Computed values

1. fluorinated (-111) surface of monoclinic HfO2 with 18.3 F atoms per nm², Hf atom (bonded to 4 Cl, and to 2 F of the surface) of intact adsorbed HfCl4, at a coverage of 0.76/nm²: HSE06 ΔSCF on r2SCAN+rVV10 geometries (remark: not checked against measurements; the surface is metastable, as it has a lower form; partly dissociated, with a bond stretched by over 18%; a bond of the surface opens; less sure for a transition metal in a compound) Hf 4f7/2 chemical shift referenced to the hafnium atom bonded to 4 Cl in the free HfCl4 molecule -0.55 eV